Formula  System  Theory  Remark  Result
[Ru(C2H4NO2)2(H2O)2]⁺ in aqueous solution  octahedral, doublet, ligand bound by 2 amine N and 2 carboxyl O; ligand, in any protonation state: glycinate  ωB97M-V/SMD//B3LYP-D4 with 12 explicit outer waters  -  total outer-water charge (IAO) 0.28 e
adsorbate-free TiN(100)  reaction MoCl5 → MoCl4* + Cl* (dissociative adsorption), A = 1.16 nm² per surface cell  transition-state theory on rev-vdW-DF2//r2SCAN+rVV10  r2SCAN+rVV10 missed its lab check on barriers; its electronic state is in doubt  log10(k/s⁻¹) from the adsorbed state at 100 °C 1.2; log10(k/s⁻¹) from the adsorbed state at 200 °C 3.7; log10(k/s⁻¹) from the adsorbed state at 300 °C 5.3; log10(k/s⁻¹) from the adsorbed state at 400 °C 6.4